Computed values

Compound	System	Theory	Remark	Net Ru growth per cycle (400 °C) [atoms/nm²]
thermal ALD of Ru on Ru(0001) from RuH2(PF3)4, then O3, then H2	doses: 10 Pa for 2 s then 100 Pa for 10 s then 100 Pa for 10 s, with 5 s purges	a mean-field microkinetic model on RPBE//rev-vdW-DF2 (worse than guessing on published processes)	this model missed its lab check; etching; that may be false, as this functional puts deposition too far uphill; etching may be this functional's error	-1.1